Q: What does HSEsol give for Bi4Te4SeS [P2/m, no. 10] (remark: doubtful: it includes the strain energy of another functional's geometry)?
A: The energy of mixing from Bi2Te2Se and Bi2Te2S in the R-3m structure is 2.543 meV/atom.